r²SCAN+SOC run on tetragonal Y2Ti2O5Se2 (space group I4/mmm), holes in the valence band (remark: The undoped crystal's own electrons and holes change the coefficient by 10 μV/K or more up to 10¹⁹ per cm³ at 600 K and up to 10²⁰ at 900 K, and the second set's often at heavier doping and lower temperature too. Those values, of which some even have their sign reversed, hang on the gap, and on giving electrons and holes the same relaxation time. r2SCAN usually makes a gap too narrow. HSE06 gives these bands a gap of 1.13 eV) finished: thermopower S with 1e+18 carriers/cm³ at 900 K = -63 μV K⁻¹, thermopower S with 1e+19 carriers/cm³ at 900 K = 24 μV K⁻¹, thermopower S with 1e+20 carriers/cm³ at 900 K = 236 μV K⁻¹, thermopower S with 1e+21 carriers/cm³ at 900 K = 146 μV K⁻¹
r²SCAN and r²SCAN+rVV10 run on Ba4SnTe5 (space group I4) finished: static k value = 22
r²SCAN+rVV10 run on orthorhombic BaSrMgAsP (space group Cmc21), at 300 K finished: a-axis phonon thermal conductivity κph = 4.2 W/mK, phonon thermal conductivity along b = 2.2 W/mK, c-axis lattice thermal conductivity = 2.7 W/mK
r²SCAN+rVV10 run on epsilon-InSe (space group P-6m2) finished: wavenumber shift per unit pressure of the highest-lying mode = 4.8 cm-1/GPa, mode Grüneisen parameter γ of the highest optical phonon = 0.53, lowest mode Grüneisen constant from 50 cm-1 upwards = 0.32, bulk modulus = 25 GPa; vs observed: InSe (γ, R3m): bulk modulus 24 GPa (single crystal, single-crystal XRD)
DFT (r2SCAN) run on Ac2(CN2)S2 (space group C2/m), at 300 K finished: median mean free path of heat-carrying phonons = 53 nm, thermal-conductivity-weighted median phonon group velocity = 2.1 km s⁻¹, median τ of heat-carrying phonons = 24 ps
DFT (r2SCAN) run on hexagonal Na3Ca3InP4 (space group P63mc), at 300 K finished: cubic force at classical thermal amplitudes (% of harmonic) = 21, four-phonon scattering as a percentage of all scattering of heat-carrying phonons = 14, percentage of lattice thermal conductivity from wave-like tunnelling = 33
r²SCAN+rVV10 run on beta-KBiP2Se6 finished: mean force-constant self-term for K = 28 N/m, mean force-constant self-term for Bi = 67 N/m, mean force-constant self-term for P = 291 N/m, mean force-constant self-term for Se = 114 N/m
r²SCAN+SOC run on tetragonal ordered SrTe0.8Se0.2 (space group I4/mmm), holes in the valence band finished: thermopower S with 1e+18 carriers/cm³ at 900 K = 602 μV K⁻¹, thermopower S with 1e+19 carriers/cm³ at 900 K = 404 μV K⁻¹, thermopower S with 1e+20 carriers/cm³ at 900 K = 216 μV K⁻¹, thermopower S with 1e+21 carriers/cm³ at 900 K = 81 μV K⁻¹